Calculated properties

- cubic SrTiO$_3$(100) covered by NaCl-type InTe(100): r2SCAN+rVV10 (remark: this method failed a lab check: work of separation) ideal work of separation 0.55 J/m^2
- CoSi on Si(110), with segregated In: r²SCAN interfacial energy 1.63 J/m^2
- tetragonal CuGaS$_2$(103) deposited on tetragonal CuAlS$_2$(103), lattice match 4: r2SCAN+rVV10 (remark: not checked against measurements) VBM of CuGaS$_2$ relative to CuAlS$_2$ 0.18 eV, CBM of CuGaS$_2$ relative to CuAlS$_2$ -0.78 eV
- GaSb/AlAs$_{0.125}$Sb$_{0.875}$ (substrate: InAs(001)): HSE06 with spin–orbit coupling CBM of AlAs$_{0.125}$Sb$_{0.875}$ relative to GaSb 0.365 eV, VBM of GaSb relative to AlAs$_{0.125}$Sb$_{0.875}$ 0.522 eV, computed energy gap of GaSb 0.610 eV, computed energy gap of AlAs$_{0.125}$Sb$_{0.875}$ 1.497 eV